First-principles data

Within DFT (PBEsol), a Vac_C[0] center (next to 6 Hf) in Hf₂Zr₂C₃N (space group R3m) (calculated in a cell of 32 atoms) is found to have a density of states within about 0.4 eV of the Fermi level of 0.219 states/eV per atom. Within GFN1-xTB (tight binding), Bi substituting for Se in 1T-PtSe2 (space group P-3m1) (1 in 18) is found to have a density of states within about 0.4 eV of the Fermi level of 0.355 states/eV per atom. Al substituting for Ge in GeSi4C (space group P3m1) (1 in 4) was studied in DFT (PBEsol), where its density of states within about 0.4 eV of the Fermi level equals 0.162 states/eV per atom. Within DFT (PBEsol), a Vac_Zn[0] center in Ni₂Zn₃Si (space group Fd3̄m) (calculated in a cell of 24 atoms) (remark: doubtful) is found to have a density of states within about 0.4 eV of the Fermi level of 0.392 states/eV per atom.